{"formula": "tetragonal RbLaTe₄", "sg": "P4/nbm", "xc": "DFT-HSE06", "calculated minimum direct energy gap [eV]": 1.85}